{"compound": "LiMg2Pt", "space_group": "Fm-3m, No. 225", "system": "neutral platinum-site vacancy, 32-atom simulation cell", "method": "DFT (PBE)", "DOS within ~0.4 eV of EF [states/eV per atom]": 0.356}
{"compound": "MoSi4C5", "space_group": "P3m1, No. 156", "system": "nitrogen at the carbon position (site 5 of 5), x_N = 20%", "method": "r2SCAN meta-GGA", "DOS within ~0.4 eV of EF [states/eV per atom]": 0.301}
{"compound": "NbW4", "space_group": "I4/mmm, No. 139", "system": "neutral niobium on the tungsten site (next to 4 Nb and 4 W), 25-atom simulation cell", "method": "r2SCAN meta-GGA", "DOS within ~0.4 eV of EF [states/eV per atom]": 0.399}
{"compound": "Pt", "space_group": "Fm-3m, No. 225", "method": "AM05", "DOS within ~0.4 eV of EF [states/eV per atom]": 1.552}
{"compound": "MoAl5", "space_group": "R-3c, No. 167", "method": "DFT (PBE)", "DOS within ~0.4 eV of EF [states/eV per atom]": 0.249}
{"compound": "InSn3", "space_group": "I4/mmm, No. 139", "method": "DFT (PBEsol)", "DOS within ~0.4 eV of EF [states/eV per atom]": 0.467, "highest Γ-point phonon frequency of the simulation cell [cm-1]": 113.8}
{"compound": "Mo4Se3Te5", "space_group": "Pm, No. 6", "system": "phosphorus at the tellurium position (site 2 of 5), x_P = 20%", "method": "rev-vdW-DF2", "DOS within ~0.4 eV of EF [states/eV per atom]": 0.370}
{"compound": "NbMo2CN2", "space_group": "P3m1", "system": "neutral Mo vacancy (next to 6 N), 24-atom cell", "method": "DFT (PBE)", "DOS within ~0.4 eV of EF [states/eV per atom]": 0.358}